## a-Al2O3/ML-WSe2, O dangling bond (backed by one Al) (charge -1; 1.4 Å into the amorphous Al2O3 from the interface; nearest its centre are O at 0.0 Å, H at 1.6 Å and Al at 1.7 Å) in a stack
PBEsol on HSE06+D3(BJ) geometries results
remark: atoms' shifts narrowly missed their lab check; one small model of the interface; includes a wider rearrangement of the stack; a bond of the stack has broken
initial-state O 1s binding-energy shift caused by the defect (one atom 0.0 Å from the defect's centre): -1.29 eV
initial-state Al 2p binding-energy shift caused by the defect (one atom 1.7 Å from the defect's centre): -0.19 eV
initial-state Al 2p binding-energy shift caused by the defect (one atom 1.8 Å from the defect's centre): 0.17 eV
initial-state O 1s binding-energy shift caused by the defect (one atom 2.3 Å from the defect's centre): 0.52 eV
initial-state O 1s binding-energy shift caused by the defect (one atom 2.5 Å from the defect's centre): -0.37 eV
initial-state O 1s binding-energy shift caused by the defect (one atom 2.7 Å from the defect's centre): -0.48 eV

## GaN(0001):F (3 F per 4 top Ga) + 1.9 HF nm⁻², in-plane supercell area: 1.05 nm2
r2SCAN+rVV10 results
remark: a rebuilt layer, which a real surface needn't reach; the polar slab has an unscreened field
number of broken back bonds in the cell: 5

## single Sn adatom at a close-packed step of Cu(100)
r2SCAN+rVV10 results
remark: this method missed its lab check on metal adatoms
adsorption energy at the step's foot, from the free atom (negative if bound): -4.424 eV

## Si on Hf's site near the interface of amorphous HfO2 on amorphous SiO2, 0.3 Å into the amorphous HfO2 from interface 2, at a site bonded to 7 O
HSE06 results
remark: one site in one model; the glass itself may hold the carrier; not converged with the cell's size; this method missed its lab check; includes rebonding
mass-weighted displacement ΔQ between the charge states (0/-2): 11.7 amu^½ Å

## the reaction Ir(acac)3(g) + 18 HCOOH(g) → Ir(s) + 33 CO(g) + 39/2 H2(g) + 9 H2O(g), acac: acetylacetonate
optB88-vdW//rev-vdW-DF2 results
remark: this method missed its lab check, putting depositions too far uphill
electronic reaction energy: 35.86 eV
reaction free energy with each gas at 1 bar (200 °C): 0.94 eV
reaction free energy with each gas at 1 bar (300 °C): -5.09 eV
reaction free energy with each gas at 1 bar (400 °C): -11.13 eV

## zinc-blende GeSi, Au_i, ordered model, q = +1, n_def = 1×10²⁰ cm⁻³, without phonon-carrier scattering
HSE06 (partly with r2SCAN force constants) + T-matrix and Boltzmann transport results
remark: the same calculation in r2SCAN missed its lab check on dopants that give free carriers; the real, disordered material conducts heat much less well; rough, as an atom is too loosely held to be harmonic
mean phonon-defect scattering rate (0.5 THz): 0.12 ns⁻¹
mean phonon-defect scattering rate (1 THz): 3.1 ns⁻¹
mean phonon-defect scattering rate (1.5 THz): 43 ns⁻¹
mean phonon-defect scattering rate (2 THz): 170 ns⁻¹
mean phonon-defect scattering rate (3 THz): 91 ns⁻¹
mean phonon-defect scattering rate (4 THz): 100 ns⁻¹

## F diffusion along the Σ5 (310)[001] symmetric tilt grain boundary in fcc Rh
PBEsol results
remark: the same calculation in r2SCAN missed its lab check
segregation energy from its most stable site in bulk Rh (negative if bound): -1.56 eV

## 4H-SiC, nearest-neighbor F_i–Sc_Si pair, 4H polytype, charge +1, spin 1/2, on the quasi-cubic site of Si, about Cs symmetry, nucleus: F with 1 C at 1.45 Å and 1 Sc at 1.88 Å, part of the defect, 2.48 Å from the atom with the most spin
PBEsol on HSE06 geometries results
net spin on the atom (in its Voronoi cell): 0.018 electrons

## cubic InP (space group F-43m), Bi_In, total magnetization (μB): 0 for q = +2, 1 for q = +1
HISS results
remark: such values missed their lab check
relaxation energy (charge +2, from the geometry of charge +1): 0.22 eV
Huang Rhys factor (charge +2, from the geometry of charge +1): 8.4
effective phonon energy (charge +2, along the +2/+1 configuration coordinate): 25 meV
relaxation energy (charge +1, from the geometry of charge +2): 0.25 eV
Huang Rhys factor (charge +1, from the geometry of charge +2): 9.3
effective phonon energy (charge +1, along the +2/+1 configuration coordinate): 25 meV

## cubic BN (F-43m) with Ge on 1.56% of the N sites (1.3×10²¹ cm⁻³), periodic array of neutral dopants, at the undoped r2SCAN lattice, site symmetry 3m, no spin-orbit coupling
LAK on r2SCAN geometries results
remark: not checked against measurements; another form is close in energy, and other methods may prefer it
calculated mean energy of the second-lowest minority-spin Ge p level in the gap (above the valence band edge): 3.02 eV
calculated bottom of the second-lowest minority-spin Ge p level in the gap (above the valence band edge): 2.88 eV
calculated top of the second-lowest minority-spin Ge p level in the gap (above the valence band edge): 3.25 eV
filling of the second-lowest minority-spin Ge p level in the gap: 0.0 %
share on Ge of the second-lowest minority-spin Ge p level in the gap: 36 %

## amorphous InGaZnO4 with 6.9 OH per nm², loss peak (mostly the antisymmetric deformation of CH3 bonded to C) in the infrared difference spectrum (after less before, reacting groups only, field normal to the surface, 20 cm-1 line width) of the step O-H* + O-ZnEt* → (O)2Zn* + C2H6 (earlier: ZnEt2 binds at O-H and loses Et as C2H6), 1.2 nm² cell
r2SCAN+rVV10 results
remark: such values missed their lab check in r2SCAN+rVV10; one small patch, and a learned potential made the glass; the product may have lower forms
harmonic wavenumber: 1485 cm-1

## 5-layer stack of MoSe2 in AbA BcB AbA BcB CaC stacking, stacking listed bottom to top, anions in uppercase
optB86b-vdW results
remark: not checked against measurements; sensitive to the choice of valence shells
spacing between the facing atomic planes of layers 1 and 2 (from the bottom): 3.167 Å
spacing between the facing atomic planes of layers 2 and 3 (from the bottom): 3.169 Å
spacing between the facing atomic planes of layers 3 and 4 (from the bottom): 3.169 Å
spacing between the facing atomic planes of layers 4 and 5 (from the bottom): 3.168 Å

## HCl-dosed β-Si3N4(10-10) with 4.5 nm⁻² NH2 and 4.5 nm⁻² NH, at HCl coverage 0.8 nm⁻², reaction HCl(g) → HCl(surface, split or whole), in-plane supercell area: 1.32 nm2
r2SCAN+rVV10 results
remark: not checked against measurements
mean reaction energy (from zero up to this coverage): -1.52 eV

## monoclinic HfO2 (space group P21/c), W on Hf's site next to interstitial H, charge +1, spin 1, about C1 symmetry, nucleus: Hf with 7 O at 2.03 to 2.27 Å, 3.45 Å from the atom with the most spin
HSE06 results
remark: hardly checked against measurements for such a metal; the isotropic part lacks core polarization
isotropic ¹⁷⁷Hf hyperfine coupling a: 5.62 MHz
axial ¹⁷⁷Hf hyperfine coupling b (A∥ = a + 2b): 0.26 MHz

## amorphous In-Ga-Zn oxide (In:Ga:Zn = 2:3:1), O atom (bonded to 1 In and 2 Ga; 2.72 Å from the defect) at interstitial H (charge -1; as H on metal; nearest metals Ga at 1.6 Å, In at 1.9 Å, Ga at 2.9 Å, In at 3.3 Å and Ga at 3.4 Å)
r²SCAN results
remark: such values missed their lab check; a learned potential made the glass; usually not the lowest form at this charge; includes a lasting rearrangement of the glass
quadrupole coupling C_Q of ¹⁷O: -3.17 MHz
field-gradient asymmetry η: 0.89

## amorphous In-Ga-O with In:Ga = 3:1, O atom (bonded to 4 In; 3.57 Å from the defect) at an O vacancy holding one H (charge +1; as H on metal; the missing O was bonded to 3 In and 1 Ga; nearest metals In at 2.0 Å, In at 2.4 Å, Ga at 2.5 Å, In at 2.6 Å and In at 2.8 Å)
HSE06 on r2SCAN geometries results
remark: such values missed their lab check; a learned potential made the glass; includes a lasting rearrangement of the glass
quadrupole coupling C_Q of ¹⁷O: 1.26 MHz

## monoclinic ZrO2, Ir_Zr, charge +1, spin 1, about C1 symmetry, nucleus: O with 1 Ir at 2.05 Å and 3 Zr at 2.22 to 2.52 Å, 2.05 Å from the atom with the most spin
DD-PBE0 on HSE06 geometries results
remark: the ground state is unsure
isotropic ¹⁷O hyperfine coupling a: -3.25 MHz
axial ¹⁷O hyperfine coupling b (A∥ = a + 2b): -5.99 MHz
quadrupole coupling eQVzz/h of ¹⁷O: -4.91 MHz
net spin on the atom (in its Voronoi cell): 0.068 electrons

## hydroxylated wurtzite ZnO(10-10) with 3.0 terminal OH, 3.0 bridging OH and 3.0 H2O per nm², C atom (in C2H3O2; bonded to 3 H and C) of reacted acetic acid (split into C2H3O2 (on Zn) and H (on O)), surface coverage 0.75 nm⁻²
r2SCAN ΔSCF on r2SCAN+rVV10 geometries results
remark: not checked against measurements; other products may be lower
core-level C 1s binding-energy shift (relative to C bonded to 3 H and C in gaseous AcOH): -1.41 eV
initial-state part of the C 1s shift (relative to C bonded to 3 H and C in gaseous AcOH): -0.15 eV
final-state (screening) part of the C 1s shift (relative to C bonded to 3 H and C in gaseous AcOH): -1.26 eV

## (110) face of bare molybdenum, ordered monolayer of the thiol C6HF5S (R-SH → RS* + ½ H2, R = pentafluorophenyl), areal density 2.86 nm⁻², 1-molecule supercell
r2SCAN+rVV10 on rev-vdW-DF2 geometries results
remark: this kind of calculation missed its lab check; such changes were mostly too negative; a packing with broken molecules is lower, so the layer may not last
change in work function on coating: -0.02 eV

## aqueous [Ce(C6H4O2)2(OH)(H2O)]²⁻, roughly trigonal prismatic, doublet, ligand bound by 4 phenolic O; ligand, in any protonation state: catecholate
ωB97M-V/SMD//B3LYP-D4 with no outer waters results
lowest Wiberg bond order from Ce to the ligand's phenolic O: 0.39
highest Wiberg bond order from Ce to the ligand's phenolic O: 0.55
Wiberg bond order from Ce to hydroxide: 0.69
Wiberg bond order from Ce to water: 0.17

## aqueous reaction of HF with Si(OH)3–NH2 (a molecular model of silicon nitride) to cleave the Si–N linkage, no extra explicit waters, [etchant] = 1 mol/L, by an associative mechanism
r2SCAN-D4/SMD//B3LYP-D4 results
remark: this method missed its lab check
Gibbs energy of the reactant complex relative to the separated reactants (25 °C): -11.5 kJ/mol
Gibbs energy of the first transition state relative to the separated reactants (Si-F forms, 25 °C): 9.3 kJ/mol
Gibbs energy of the intermediate relative to the separated reactants (adduct, 25 °C): -81.5 kJ/mol
Gibbs energy of the second transition state relative to the separated reactants (Si-N breaks, 25 °C): -60.5 kJ/mol
Gibbs energy of the product complex relative to the separated reactants (25 °C): -82.3 kJ/mol

## α-Al2O3 (space group R-3c), nearest-neighbor O_i–Ge_Al pair, charge 0, spin 1/2, about C1 symmetry, nucleus: Al with 7 O at 1.87 to 2.12 Å, 2.01 Å from the atom with the most spin
PBEsol on HSE06 geometries results
remark: this charge is never the stable one; the isotropic part lacks core polarization
isotropic ²⁷Al hyperfine coupling a: -19.9 MHz
axial ²⁷Al hyperfine coupling b (A∥ = a + 2b): -0.95 MHz

## the reaction Ru(acac)3* → Ru(acac)2* + acac* on Ru(10-15) precovered with 10.6 B per nm², 1.69 nm² cell, acac: acetylacetonate
RPBE//rev-vdW-DF2 results
remark: the surface itself rearranges; the search may have missed a lower arrangement of the layer; DFT didn't follow the whole path
energy of the transition state relative to the gas-phase reactant: 0.71 eV

## cubic Mg3CdTe4 (space group P-43m), Au_Mg, ordered alloy phase, chemical potential of gold set to 0 eV and of magnesium to 0 eV, measured from their elemental values
r2SCAN+rVV10 with HSE06 band edges results
remark: an unsure finite-size correction; not checked against measurements
formation energy with Fermi level at valence band top (charge +3): 3.22 eV

## bare La2O3(0001) in its hexagonal polymorph, ordered monolayer of the thiol C8H18S (R-SH → RS* + H*, R = octyl, H* on a surface anion), areal density 4.99 nm⁻², 2-molecule supercell
r2SCAN+rVV10 on rev-vdW-DF2 geometries results
remark: not checked against measurements; includes a rearrangement of the surface
reaction energy per molecule (from the uncoated surface and the gas, negative if favourable): -1.67 eV

## decomposition of adsorbed Mo(NH2)(PF3)3 to adsorbed Mo(PF3)3 and NH2 over the Mo/N-terminated (001) surface of β-Mo2N
r2SCAN+rVV10//rev-vdW-DF2 results
remark: this method puts whole depositions too far uphill
reaction energy (each species adsorbed separately): 0.64 eV

## alpha-quartz SiO2 (space group P3_221), nearest-neighbor Zr_Si–C_Si pair, charge +1, spin 1/2, about C1 symmetry, nucleus: C with 3 O at 1.25 to 1.30 Å, part of the defect, 2.61 Å from the atom with the most spin
HSE06 results
principal ¹³C hyperfine value (smallest in size): -1.18 MHz
principal ¹³C hyperfine value (middle in size): -1.38 MHz
principal ¹³C hyperfine value (largest in size): 1.80 MHz
core-polarization part of the isotropic ¹³C hyperfine coupling: 0.03 MHz

## C at the Σ5 (310)[001] symmetric tilt grain boundary in bcc Ta, most stable site, one solute atom per 1.04 nm²
r²SCAN results
shortest C-Ta distance from the solute: 2.13 Å
Bader charge of the C solute: -1.95 e
Voronoi volume of the C solute: 10.6 Å³

## HfZrO4 (space group Pc), nearest-neighbor La_Hf–F_O pair, polar orthorhombic phase, Hf and Zr in alternate (001) planes, charge -1, spin 1/2, on the O site with 1 Hf and 2 Zr at a mean 2.11 Å, about C1 symmetry, nucleus: F with 2 Zr at 2.16 to 2.19 Å and 1 La at 2.44 Å, part of the defect, 2.16 Å from the atom with the most spin
HSE06 results
remark: in a test radical the isotropic part was over 25% off the all-electron value
principal ¹⁹F hyperfine value (smallest in size): -8.66 MHz
principal ¹⁹F hyperfine value (middle in size): -10.5 MHz
principal ¹⁹F hyperfine value (largest in size): 11.2 MHz
core-polarization part of the isotropic ¹⁹F hyperfine coupling: -1.71 MHz

## *Al(CH3)3 + *RuCl2(CO)3 → *Al(CH3)3Cl + *RuCl(CO)3 on the mixed Al/Ru-terminated RuAl(110) surface
rev-vdW-DF2 results
remark: this method missed its lab check; only an estimate, as no saddle converged
activation barrier from the separately adsorbed reactants: 4.11 eV

## homogeneous gas-phase protolytic reaction between In(CH3)(OH)2 and H2O producing In(OH)3 and CH4
ωB97M-V//ωB97X-D3(BJ) results
remark: this method missed its lab check on activation energies
activation enthalpy at 298 K (from separated reactants, singlet path): 78.0 kJ/mol

## distorted-rutile NbO2 (space group I4_1/a), P_O, 16f site, CN = 3 (Nb), mean bond length 2.04 Å, with elemental-phase reservoirs
HSE06 results
remark: not checked against measurements
formation energy with Fermi level at valence band top (charge 0): 6.29 eV